Simulation summary

| Compound | Space group | System | Functional | Remark | Effective mass of electrons [m_0] |
|---|---|---|---|---|---|
| ordered W0.5Mo0.5Te2 | P-6m2 | - | LDA | - | 0.41 |
| PbSrHf2O6 | P4/mmm | - | PBE | doubtful | 0.80 |
| Rb4SnO4 | P-1 | - | PBE | - | 0.40 |
| In2GaAlN4 | Cm | +2.25% uniaxial strain along [100], other dimensions held | PBE | - | 0.09 |
| Zn3In2Si3N8 | Pm | -0.5% uniaxial strain along [100] | PBEsol | - | 0.22 |
| Sc5GaN6 | P2/m | on the lattice of Sc5InN6 | PBEsol | doubtful: the gap is so narrow that the bands may be inverted | 0.23 |
| K2In2IClBr2 | P4mm | - | r²SCAN | - | 0.78 |
| ordered W0.5Mo0.5S2 | P-6m2 | +1.2% biaxial strain in the (0001) plane | PBE+D3(BJ) | - | 0.66 |
| Ge5Si | Imm2 | - | LDA | doubtful | 0.25 |
| BaZrO2Cl2 | P4mm | - | GLLB-SC | - | 0.86 |
| SnGe3Si2N8 | Pm | -1.5% uniaxial strain along [100] | PBE | - | 0.30 |
| Sr2MgWO6 | I4/m | +0.5% uniaxial strain along [001] | PBE | doubtful | 1.26 |
| Cs2PbSe3 | C2/m | on the lattice of Cs2SnSe3 | r²SCAN | doubtful | 1.82 |
| Mg5HgS3Te3 | P3m1 | - | PBEsol | doubtful: the gap is so narrow that the bands may be inverted | 0.16 |
| KScHf2O6 | P4/mmm | - | PBE | - | 0.95 |
| ScGaAl4N6 | P3m1 | - | PBE | - | 1.02 |
| Al4P2AsSb | Pmm2 | at 1.5 GPa | PBE+D3 | - | 0.27 |
| Mg5S3SeTe | Imm2 | - | LDA | - | 0.20 |
| Mo2SeTe3 | P3m1 | +1.5% biaxial strain in the (0001) plane, other dimensions held | LDA | - | 0.80 |
| In2GaAlO6 | Cm | +2% biaxial strain in the (001) plane | r²SCAN | - | 0.24 |
| ScGa2AlN4 | P-42m | +1% biaxial strain in the (001) plane | GLLB-SC | - | 0.27 |
| ordered Ga0.75Al0.25As | Cm | +4.5% uniaxial strain along [001] | PBE | - | 0.04 |
| FeSi-type ruthenium monosilicide | - | - | PBEsol | doubtful: the gap is so narrow that the bands may be inverted | 0.94 |
| GaBN2 | P-6m2 | - | SCAN | - | 0.60 |